Simulation summary

Crystal, Case, Functional, Remark, Initial-state O 1s binding-energy shift (relative to its element's mean in the defect-free film) [eV], Initial-state O 1s binding-energy shift (relative to the same atom without the defect) [eV]
a-InGaZnO4 cooled at a rate of 270 × 10¹² K/s, "O atom (bonded to 2 In, 1 Ga and 1 Zn; 3.34 Å from the defect) at an O vacancy (charge +2; the missing O was bonded to 3 In and 1 Zn; nearest metals In at 1.8 Å, Zn at 2.2 Å, In at 2.4 Å, In at 2.6 Å and Zn at 3.3 Å)", r²SCAN, "not checked against measurements; a learned potential made the glass; includes a lasting rearrangement of the glass; without the cell's charged background, about 0.2 eV higher per unit of positive charge; with the core hole its sign may differ", 0.54, 0.10
In-Zn-O in the amorphous phase (In:Zn at. ratio 1:1), "O atom (bonded to 1 In and 2 Zn; 3.06 Å from the defect) at an O vacancy holding one H (charge +1; as H on metal; the missing O was bonded to 2 In and 1 Zn; nearest metals In at 2.0 Å, Zn at 2.1 Å, In at 2.2 Å, In at 3.1 Å and Zn at 3.7 Å)", r²SCAN, "not checked against measurements; a learned potential made the glass; without the cell's charged background, about 0.2 eV higher per unit of positive charge; with the core hole its sign may differ", -0.21, 0.15
In-Ga-O in the amorphous phase (In:Ga at. ratio 1:1), "O atom (bonded to 3 In and 1 Ga; 3.65 Å from the defect) at interstitial H (charge -1; as H on metal; nearest metals Ga at 1.7 Å, In at 2.0 Å, Ga at 2.7 Å, In at 3.3 Å and In at 3.3 Å)", r²SCAN, "not checked against measurements; a learned potential made the glass; usually not the lowest form at this charge; without the cell's charged background, about 0.2 eV higher per unit of positive charge; with the core hole its sign may differ", -0.16, -0.21
In-Ga-O in the amorphous phase (In:Ga at. ratio 3:1), "O atom (bonded to 3 In and 1 Ga; 3.65 Å from the defect) at interstitial H (charge -1; as a hydroxyl; nearest metals In at 2.6 Å, Ga at 2.6 Å, In at 2.8 Å, In at 2.8 Å and In at 3.1 Å)", r²SCAN, "not checked against measurements; a learned potential made the glass; it may ionize in a larger cell; metals trap two of the electrons, and in HSE06 such forms are almost never as stable as charge +1; includes a lasting rearrangement of the glass; without the cell's charged background, about 0.2 eV higher per unit of positive charge; with the core hole its sign may differ", 0.50, 0.25
In-Ga-O in the amorphous phase (In:Ga at. ratio 1:2), "O atom (bonded to 1 In and 3 Ga; 3.50 Å from the defect) at interstitial H (charge +1; as a hydroxyl; nearest metals Ga at 2.5 Å, Ga at 2.6 Å, In at 2.7 Å, Ga at 2.7 Å and In at 2.9 Å)", r²SCAN, "not checked against measurements; a learned potential made the glass; includes a lasting rearrangement of the glass; without the cell's charged background, about 0.2 eV higher per unit of positive charge; with the core hole its sign may differ", -0.02, 0.06
"In-Ga-Zn oxide (amorphous, 5:1:6 metal atomic ratio)", "O atom (bonded to 1 Ga and 2 Zn; 2.70 Å from the defect) at an O vacancy holding one H (charge +1; as H on metal; the missing O was bonded to 1 In, 1 Ga and 2 Zn; nearest metals Zn at 1.9 Å, In at 2.0 Å, Ga at 2.9 Å, Zn at 3.5 Å and Zn at 3.6 Å)", r²SCAN, "not checked against measurements; a learned potential made the glass; includes a lasting rearrangement of the glass; without the cell's charged background, about 0.2 eV higher per unit of positive charge; with the core hole its sign may differ", -0.16, 0.04
glassy In2O3, "O atom (bonded to 4 In; 3.89 Å from the defect) at interstitial H (charge +1; as a hydroxyl; nearest metals In at 2.6 Å, In at 2.8 Å, In at 2.9 Å, In at 3.2 Å and In at 3.3 Å)", r²SCAN, "not checked against measurements; a learned potential made the glass; without the cell's charged background, about 0.2 eV higher per unit of positive charge; with the core hole its sign may differ", 0.61, -0.04
amorphous Ga-Zn oxide (Ga:Zn = 1:5), "O atom (bonded to 1 Ga and 3 Zn; 2.85 Å from the defect) at interstitial H (charge +1; as a hydroxyl; nearest metals Zn at 2.4 Å, Zn at 2.4 Å, Zn at 2.6 Å, Zn at 2.8 Å and Zn at 2.8 Å)", r²SCAN, "not checked against measurements; a learned potential made the glass; includes a lasting rearrangement of the glass; without the cell's charged background, about 0.2 eV higher per unit of positive charge; with the core hole its sign may differ", -0.18, -0.02
amorphous In-Ga-Zn oxide (In:Ga:Zn = 2:1:2), "O atom (bonded to 3 In and 1 Zn; 2.45 Å from the defect) at an O vacancy (charge 0; the missing O was bonded to 2 In and 2 Zn; nearest metals In at 2.0 Å, In at 2.2 Å, Zn at 2.6 Å, Zn at 3.1 Å and In at 3.7 Å)", r²SCAN, not checked against measurements; a learned potential made the glass; it may ionize in a larger cell; with the core hole its sign may differ, 0.24, 0.15
"In-Ga-Zn oxide (amorphous, 2:1:1 metal atomic ratio)", "O atom (bonded to 2 In, 1 Ga and 1 Zn; 3.82 Å from the defect) at interstitial H (charge +1; as a hydroxyl; nearest metals Zn at 2.5 Å, In at 2.6 Å, In at 2.7 Å, In at 2.9 Å and In at 3.2 Å)", r²SCAN, "not checked against measurements; a learned potential made the glass; without the cell's charged background, about 0.2 eV higher per unit of positive charge; with the core hole its sign may differ", 0.63, 0.22
amorphous In-Ga-Zn oxide (In:Ga:Zn = 4:2:3), "O atom (bonded to 1 In, 2 Ga and 1 Zn; 3.18 Å from the defect) at an O vacancy holding two H (charge +2; as one H on metal and a hydroxyl; the missing O was bonded to 3 In; nearest metals In at 2.0 Å, In at 2.2 Å, In at 2.2 Å, Ga at 3.0 Å and Zn at 3.1 Å)", r²SCAN, "not checked against measurements; a learned potential made the glass; without the cell's charged background, about 0.2 eV higher per unit of positive charge; with the core hole its sign may differ", 0.81, 0.11
"In-Ga-Zn oxide (amorphous, 1:1:2 metal atomic ratio)", "O atom (bonded to 1 In, 1 Ga and 1 Zn; 2.80 Å from the defect) at an O vacancy holding one H (charge +1; as H on metal; the missing O was bonded to 2 In and 2 Zn; nearest metals Zn at 1.9 Å, In at 2.1 Å, In at 2.5 Å, Zn at 3.0 Å and Ga at 3.4 Å)", r²SCAN, "not checked against measurements; a learned potential made the glass; without the cell's charged background, about 0.2 eV higher per unit of positive charge; with the core hole its sign may differ", 0.68, 0.31
"In-Ga-Zn oxide (amorphous, 3:1:2 metal atomic ratio)", "O atom (bonded to 2 In and 2 Zn; 3.89 Å from the defect) at an O vacancy holding one H (charge +1; as H on metal; the missing O was bonded to 1 In and 3 Zn; nearest metals Zn at 2.0 Å, In at 2.1 Å, Zn at 2.4 Å, Zn at 2.5 Å and Zn at 3.4 Å)", r²SCAN, "not checked against measurements; a learned potential made the glass; without the cell's charged background, about 0.2 eV higher per unit of positive charge; with the core hole its sign may differ", 0.18, 0.04
"In-Ga-Zn oxide (amorphous, 2:3:1 metal atomic ratio)", "O atom (of a hydroxyl; neighbours Ga at 2.00 Å (which has 4 O), In at 2.28 Å (5 O), Zn at 2.37 Å (5 O); H at 0.974 Å; 0.97 Å from the defect) at interstitial H (charge +1; as a hydroxyl; nearest metals Ga at 2.4 Å, Zn at 2.8 Å, In at 2.8 Å, In at 3.4 Å and In at 3.5 Å)", r²SCAN, "not checked against measurements; a learned potential made the glass; without the cell's charged background, about 0.2 eV higher per unit of positive charge; with the core hole its sign may differ", 1.43, 1.89
amorphous In-Ga-Zn oxide (In:Ga:Zn = 1:3:6), "O atom (bonded to 2 Ga and 2 Zn; to 2 Ga and 1 Zn without the defect; 3.01 Å from the defect) at an O vacancy (charge 0; the missing O was bonded to 1 Ga and 2 Zn; nearest metals Ga at 1.5 Å, Zn at 1.6 Å, Zn at 2.6 Å, Ga at 2.9 Å and Zn at 3.7 Å)", r²SCAN, not checked against measurements; a learned potential made the glass; includes a lasting rearrangement of the glass; with the core hole its sign may differ, 0.85, 0.69
In-Ga-O in the amorphous phase (In:Ga at. ratio 1:5), "O atom (bonded to 3 In and 1 Ga; 3.67 Å from the defect) at interstitial H (charge +1; as a hydroxyl; nearest metals Ga at 2.3 Å, Ga at 2.4 Å, Ga at 2.5 Å, In at 3.1 Å and In at 3.2 Å)", r²SCAN, "not checked against measurements; a learned potential made the glass; without the cell's charged background, about 0.2 eV higher per unit of positive charge; with the core hole its sign may differ", 0.13, 0.23
amorphous In-Ga-Zn oxide (In:Ga:Zn = 2:1:3), "O atom (bonded to 2 In and 1 Ga; 3.75 Å from the defect) at interstitial H (charge -1; as H on metal; nearest metals In at 1.7 Å, Ga at 2.6 Å, Zn at 2.7 Å, Ga at 2.8 Å and Zn at 3.1 Å)", r²SCAN, "not checked against measurements; a learned potential made the glass; usually not the lowest form at this charge; includes a lasting rearrangement of the glass; without the cell's charged background, about 0.2 eV higher per unit of positive charge; with the core hole its sign may differ", -0.22, 0.15
amorphous In-Ga-Zn oxide (In:Ga:Zn = 1:1:4), "O atom (neighbours Ga at 1.92 Å (which has 4 O), Zn at 1.94 Å (4 O), Zn at 1.99 Å (4 O), Zn at 2.06 Å (4 O); 2.96 Å from the defect) at interstitial H (charge -1; as H on metal; nearest metals Zn at 1.7 Å, In at 2.0 Å, Zn at 2.4 Å, Zn at 3.1 Å and Ga at 3.3 Å)", r²SCAN, "not checked against measurements; a learned potential made the glass; usually not the lowest form at this charge; without the cell's charged background, about 0.2 eV higher per unit of positive charge; with the core hole its sign may differ", 0.18, 0.55
amorphous Ga-Zn oxide (Ga:Zn = 1:2), "O atom (bonded to 4 Zn; 3.93 Å from the defect) at interstitial H (charge +1; as a hydroxyl; nearest metals Zn at 2.5 Å, Zn at 2.7 Å, Zn at 2.8 Å, Ga at 2.8 Å and Ga at 3.1 Å)", r²SCAN, "not checked against measurements; a learned potential made the glass; includes a lasting rearrangement of the glass; without the cell's charged background, about 0.2 eV higher per unit of positive charge; with the core hole its sign may differ", 0.03, 0.09
"In-Ga-Zn oxide (amorphous, 1:2:1 metal atomic ratio)", "O atom (bonded to 2 Ga and 1 Zn; 2.75 Å from the defect) at an O vacancy (charge 0; the missing O was bonded to 1 In, 2 Ga and 1 Zn; nearest metals Ga at 1.6 Å, In at 1.7 Å, Ga at 2.5 Å, Zn at 2.6 Å and In at 3.8 Å)", r²SCAN, not checked against measurements; a learned potential made the glass; with the core hole its sign may differ, -0.05, 0.12
amorphous In-Zn oxide (In:Zn = 2:1), "O atom (bonded to 3 In and 1 Zn; 3.38 Å from the defect) at interstitial H (charge -1; as a hydroxyl; nearest metals In at 2.5 Å, Zn at 2.6 Å, In at 2.7 Å, In at 2.9 Å and In at 2.9 Å)", r²SCAN, "not checked against measurements; a learned potential made the glass; it may ionize in a larger cell; metals trap two of the electrons, and in HSE06 such forms are almost never as stable as charge +1; includes a lasting rearrangement of the glass; without the cell's charged background, about 0.2 eV higher per unit of positive charge; with the core hole its sign may differ", -0.25, -0.25
Ga-Zn-O in the amorphous phase (Ga:Zn at. ratio 1:1), "O atom (of a hydroxyl; neighbours Ga at 1.93 Å (which has 5 O), Zn at 2.05 Å (5 O); H at 0.988 Å; 0.99 Å from the defect) at interstitial H (charge -1; as a hydroxyl; nearest metals Ga at 2.4 Å, Ga at 2.5 Å, Zn at 2.5 Å, Ga at 2.7 Å and Ga at 2.9 Å)", r²SCAN, "not checked against measurements; a learned potential made the glass; metals trap two of the electrons, and in HSE06 such forms are almost never as stable as charge +1; includes a lasting rearrangement of the glass; without the cell's charged background, about 0.2 eV higher per unit of positive charge; with the core hole its sign may differ", 0.48, 0.88
glassy Ga2O3, "O atom (bonded to 3 Ga; 2.55 Å from the defect) at interstitial H (charge -1; as H on metal; nearest metals Ga at 1.6 Å, Ga at 1.7 Å, Ga at 2.5 Å, Ga at 2.6 Å and Ga at 3.2 Å)", r²SCAN, "not checked against measurements; a learned potential made the glass; usually not the lowest form at this charge; without the cell's charged background, about 0.2 eV higher per unit of positive charge; with the core hole its sign may differ", -0.26, -0.27
"In-Ga-Zn oxide (amorphous, 3:2:1 metal atomic ratio)", "O atom (bonded to 2 In and 1 Ga; to 3 In and 1 Ga without the defect; 2.65 Å from the defect) at an O vacancy (charge +2; the missing O was bonded to 3 In and 1 Ga; nearest metals Ga at 2.1 Å, In at 2.3 Å, In at 2.4 Å, In at 2.8 Å and Zn at 2.9 Å)", r²SCAN, "not checked against measurements; a learned potential made the glass; includes a lasting rearrangement of the glass; without the cell's charged background, about 0.2 eV higher per unit of positive charge; with the core hole its sign may differ", 0.08, -0.23
Ga-Zn-O in the amorphous phase (Ga:Zn at. ratio 2:1), "O atom (bonded to 3 Ga; 2.90 Å from the defect) at an O vacancy (charge 0; the missing O was bonded to 2 Ga and 2 Zn; nearest metals Ga at 1.4 Å, Ga at 1.6 Å, Zn at 2.1 Å, Zn at 2.6 Å and Ga at 3.4 Å)", r²SCAN, not checked against measurements; a learned potential made the glass; with the core hole its sign may differ, 0.18, -0.26
"In-Ga-Zn oxide (amorphous, 2:2:1 metal atomic ratio)", "O atom (bonded to 2 In and 2 Zn; 3.03 Å from the defect) at interstitial H (charge -1; as a hydroxyl; nearest metals In at 2.6 Å, In at 2.6 Å, In at 2.8 Å, Zn at 3.1 Å and In at 3.2 Å)", r²SCAN, "not checked against measurements; a learned potential made the glass; metals trap two of the electrons, and in HSE06 such forms are almost never as stable as charge +1; includes a lasting rearrangement of the glass; without the cell's charged background, about 0.2 eV higher per unit of positive charge; with the core hole its sign may differ", -0.23, -0.05
"In-Ga-Zn oxide (amorphous, 1:3:2 metal atomic ratio)", "O atom (bonded to 1 In, 2 Ga and 1 Zn; 2.87 Å from the defect) at an O vacancy holding one H (charge -1; as H on metal; the missing O was bonded to 3 Ga and 1 Zn; nearest metals Ga at 2.0 Å, Ga at 2.2 Å, Ga at 2.4 Å, Zn at 2.4 Å and Ga at 3.0 Å)", r²SCAN, "not checked against measurements; a learned potential made the glass; it may ionize in a larger cell; metals trap two of the electrons, and in HSE06 such forms are almost never as stable as charge +1; includes a lasting rearrangement of the glass; without the cell's charged background, about 0.2 eV higher per unit of positive charge; with the core hole its sign may differ", -0.21, -0.07